crystal & space group & case & theory & result & observed \\
\hline
ScNb$_{2}$Si$_{2}$ & No. 127 & - & hybrid DFT (HSE06) & cell volume per atom 16.3 A^3/atom & - \\
SrZnO$_{2}$ & No. 166 & - & DFT-PBEsol & lowest q = 0 optical phonon frequency ν$_{opt}$ (minus sign if imaginary) 117.6 1/cm & - \\
Tl$_{2}$PtBr$_{2}$Cl$_{4}$ & No. 139 & - & DFT-PBEsol & ΔH$_{f}$ -0.79 eV atom⁻¹ & - \\
In3AlSb2As2 & R3m & +2.4% biaxial strain in the (0001) plane & DFT (r2SCAN) & lowest q = 0 optical phonon frequency ν$_{opt}$ (minus sign if imaginary) 31.23 1/cm & - \\
H4 K1 Pd2 Rb3 & Amm2, no. 38 & uniaxial strain ∥ [010]: -2.4%, transverse dimensions constant & MACE-MPA-0 (machine-learned potential) & total energy per atom referenced to zero strain 1.610 meV atom⁻¹; tension-positive uniaxial stress -0.980 GPa & - \\
Cu$_{9}$SnRh$_{2}$ & No. 71 & - & DFT-PBEsol & polycrystalline longitudinal sound velocity 4.900 km s⁻¹; shear sound speed (polycrystalline) 2.261 km s⁻¹; Debye characteristic temperature from elastic data 326.4 K & - \\
Ga5Al2SbAs6 & R3m & - & PET-OMAD-S+D3(BJ) (machine-learned potential) & bulk elastic modulus 68 GPa & - \\
BaCu$_{2}$S$_{2}$ & No. 141 & (001) in-plane biaxial strain of -1% & hybrid DFT (HSE06) & theoretical band-gap energy 2.70 eV & unstrained BaCu2S2 (phase not stated): band gap = 2.3 eV \\